Calculated properties

According to DFT (r2SCAN), HgGa<sub>2</sub>O<sub>4</sub> (Fd-3m, #227) has a VB1–VB2 splitting of 0.00 eV. At the DFT (r2SCAN) level, K<sub>4</sub>Na<sub>2</sub>TeO<sub>6</sub> (P2<sub>1</sub>/c, #14) shows a VB1–VB2 splitting of 0.00 eV. At the DFT (r2SCAN) level, Ag<sub>2</sub>GaBSe<sub>4</sub> (I-4, #82) shows a VB1–VB2 splitting of 0.26 eV. According to r2SCAN+rVV10, ZnRb2GeS4 (Fddd, orthorhombic) has a VB1–VB2 splitting of 0.00 eV. According to DFT (r2SCAN), ordered Cs<sub>1.5</sub>Na<sub>0.5</sub>WO<sub>4</sub> (P-3m1, #164) has a VB1–VB2 splitting of 0.00 eV. According to DFT (r2SCAN), RbLaMo<sub>2</sub>O<sub>8</sub> (P4/nnc, #126) has a VB1–VB2 splitting of 0.00 eV. At the r2SCAN+rVV10 level, K<sub>3</sub>ErBi<sub>2</sub>S<sub>6</sub> (C2/m, #12) shows a VB1–VB2 splitting of 0.21 eV. At the DFT (r2SCAN) level, NaSr<sub>2</sub>TcH<sub>6</sub> (Fm-3m, #225) shows a VB1–VB2 splitting of 0.00 eV. According to r2SCAN+rVV10, Rb<sub>2</sub>OsO<sub>2</sub>Br<sub>4</sub> (I4/mmm, #139) has a VB1–VB2 splitting of 0.91 eV. At the r2SCAN+rVV10 level, Ba2SnS4 (Ama2) shows a VB1–VB2 splitting of 0.00 eV. At the r2SCAN+rVV10 level, C<sub>2</sub>H<sub>8</sub>NCl (P2<sub>1</sub>/m, #11) shows a VB1–VB2 splitting of 0.00 eV. At the r2SCAN+rVV10 level, Rb<sub>2</sub>PoCl<sub>6</sub> (Fm-3m, #225) shows a VB1–VB2 splitting of 0.47 eV. At the DFT (r2SCAN) level, K<sub>2</sub>GaF<sub>5</sub> (C2/m, #12) shows a VB1–VB2 splitting of 0.00 eV. At the DFT (r2SCAN) level, TlCaHfF<sub>7</sub> (Cmcm, #63) shows a VB1–VB2 splitting of 0.00 eV. At the DFT (r2SCAN) level, MgAl3SiO6(BO3) (Pnma) shows a VB1–VB2 splitting of 0.00 eV. According to DFT (r2SCAN), NaSr3TaO6 (R-3c) has a VB1–VB2 splitting of 0.00 eV. According to r2SCAN+rVV10, PbMg<sub>2</sub>Cl<sub>6</sub> (P-31m, #162) has a VB1–VB2 splitting of 0.53 eV. At the r2SCAN+rVV10 level, Tl(NO<sub>3</sub>)<sub>3</sub>·3H<sub>2</sub>O (R-3, #148) shows a VB1–VB2 splitting of 0.00 eV. According to DFT (r2SCAN), MgSnSe<sub>2</sub> (R-3m, #166) has a VB1–VB2 splitting of 2.00 eV. According to DFT (r2SCAN), Ba<sub>2</sub>Zn<sub>2</sub>As<sub>2</sub>O (P6<sub>3</sub>/mmc, #194) has a VB1–VB2 splitting of 0.00 eV. At the DFT (r2SCAN) level, Ba<sub>2</sub>Sr(PO<sub>4</sub>)<sub>2</sub> (R-3m, #166) shows a VB1–VB2 splitting of 0.00 eV. According to DFT (r2SCAN), RbLaGe(CN<sub>2</sub>)<sub>4</sub> (I-4, #82) has a VB1–VB2 splitting of 0.22 eV. According to r2SCAN+rVV10, Tl<sub>4</sub>CeTe<sub>4</sub> (C2/m, #12) has a VB1–VB2 splitting of 0.19 eV. At the DFT (r2SCAN) level, Dy<sub>2</sub>Mo<sub>3</sub>O<sub>10</sub>(SeO<sub>3</sub>)<sub>2</sub>·H<sub>2</sub>O (P2<sub>1</sub>/m, #11) shows a VB1–VB2 splitting of 0.14 eV.